Computed values

formula	symmetry	method	formation energy [eV/atom]
La4Al5Br2	#65	r²SCAN	-1.0
YIrSn	#189	r²SCAN	-0.9
Sr5Sn3F	#140	r²SCAN	-1.4
NiIrAu	P4/nmm	r²SCAN	0.1
NbPd3Se4	#215	r2SCAN+rVV10	-0.5
SrRu2Si2	#70	r²SCAN	-0.8
Sc2SnSe	Pmmn	r²SCAN	-1.2
ZrPd2Zn3	P4mm	r²SCAN	-0.4